Within vdW-DF, GeSc4Te7 (space group P-3m1) is found to have a mean electron mass of 0.91 electron masses.
Within LDA, TiRuO4 (space group P-421m) (-0.5% biaxial strain in the (100) plane) is found to have a volume of 10.1 Å³ per atom.
MgPb6Se7 (space group R-3m) was studied in MACE-MPA-0 (machine-learned potential), where its elastic constant C44 equals 32.02 GPa.
A sheet of Ge2SSe was studied in PBEsol, where its ionization potential equals 4.37 eV.
Cd3HgS3Se (space group P3m1) was studied in PBE, where its energy of formation equals -0.51 eV per atom.
Within r2SCAN, PbRbBr3 (space group Pm-3m) (on the lattice of RbCdBr3) is found to have a mean electron mass of 0.12 electron masses.
CuPd3 (space group I4/mmm) was studied in MACE-MPA-0 (machine-learned potential) (remark: without LO-TO splitting), where its top optical phonon equals 201 cm⁻¹.
Within PBEsol, InNdOS (space group P4/nmm) is found to have a density of states within about 0.2 eV of the Fermi level of 1.648 states/eV per atom, a spin polarisation near the Fermi level of 91.19 % and a largest spin moment on one atom of 2.753 μB.
Within optB88-vdW, WNbSSe3 (space group P3m1) is found to have a volume of 21.4 Å³ per atom.
MgSiO3 (space group C2/m) (+0.75% uniaxial strain along [010]) was studied in PBE, where its longest distance from O to its first shell of neighbours equals 1.720 Å and its mean transverse strain equals -0.219 %.
B2NP (space group R-3m) was studied in PBEsol, where its density equals 3.632 g/cm³, its mean distance to the nearest neighbour equals 1.914 Å, its lattice constant a equals 2.679 Å, its lattice constant c equals 14.70 Å and its mean distance from the B site to its 6 nearest neighbours equals 1.980 Å.
Within PET-OMat-S (machine-learned potential), HgPbS2 (space group P-4m2) is found to have a lowest optical phonon at the zone centre (negative if imaginary) of 25.63 cm⁻¹.
LiI (space group Fm-3m) was studied in LDA, where its computed smallest direct gap equals 4.272 eV. As measured, LiI (Fm-3m) has a band gap of 6.0 eV.
Within PBEsol, Ni3PdCo2Ru2 (space group Pmm2) (remark: doubtful) is found to have a net moment of 0.65 μB per atom.
ZnMn (space group Pm-3m) was studied in PBE, where its density of states within about 0.2 eV of the Fermi level equals 0.519 states/eV per atom, its mean Fermi velocity equals 3.108 10⁵ m/s, its spin polarisation near the Fermi level equals -29.10 % and its largest spin moment on one atom equals 2.809 μB. In the lab, Mn0.50Zn0.50 (alloy, β1, CsCl type, Pm-3m) shows an ordered moment of 3.4 μB (for Mn, canted, total Mn moment, neutron diffraction).
Hg4Te3S (space group Cmmm) was studied in PET-MAD-S 1.6 (machine-learned potential), where its volume equals 27.6 Å³ per atom.
Ag2S (space group Cmcm) was studied in PBE, where its lattice constant a equals 4.602 Å, its lattice constant b equals 7.408 Å, its lattice constant c equals 7.938 Å, its density equals 6.082 g/cm³ and its mean distance to the nearest neighbour equals 2.443 Å. As measured, Ag2S (P21/c) has a density of 7.3 g/cm³ (293 to 298 K).
Within HSEsol, a sheet of AlBr3 (on the lattice of IrBr3) is found to have a computed band gap of 5.27 eV.
Hf3CN2 (space group P-3m1) was studied in SCAN, where its density of states within about 0.2 eV of the Fermi level equals 0.245 states/eV per atom.
Within PBEsol, Co2LaGe2 (space group I4/mmm) is found to have a density of states within about 0.2 eV of the Fermi level of 0.825 states/eV per atom.
Within PBE+D3(BJ), SiGe3O8 (space group Immm) (-3% biaxial strain in the (001) plane) is found to have an energy relative to the unstrained cell of 36.80 meV/atom and a mean in-plane stress, positive in tension of -22.63 GPa.
Within PBE, IrRh (space group Pmmm) (-1.5% uniaxial strain along [001], other dimensions held) is found to have a density of states within about 0.2 eV of the Fermi level of 1.140 states/eV per atom, an energy relative to the unstrained cell of 6.022 meV/atom and a uniaxial stress, positive in tension of -9.252 GPa.
HgAu3MnBe3 (space group R3) was studied in PBE (remark: doubtful: it includes the strain energy of another functional's geometry), where its energy of formation equals 0.02 eV per atom.
PbAl2HfO6 (space group R32) was studied in PBE, where its density equals 8.250 g/cm³, its mean distance to the nearest neighbour equals 1.992 Å, its lattice constant a equals 5.350 Å, its lattice constant c equals 13.05 Å and its mean distance from the Pb site to its 12 nearest neighbours equals 2.706 Å.